Computed values

| Formula | Space group | Functional | Remark | Result |
|---|---|---|---|---|
| ilmenite sodium antimonate | - | Kwant, on bands from HSE06 with spin-orbit coupling | or less, for an indirect gap, without phonons | peak forward tunneling current density -6 log₁₀ of A/cm²; reverse tunneling current at V_R = 0.3 V -6 log₁₀ of A/cm² |
| barium triselenide | #113 | Kwant, on bands from HSE06 with spin-orbit coupling | for an indirect gap, without phonons | peak forward tunneling current density -4.94 log₁₀ of A/cm²; zero-bias tunneling resistance 2.4 log₁₀ of Ω cm² |